{"compound": "barium disulfide", "space_group": "#15", "method": "PBEsol", "static dielectric constant": 10.3}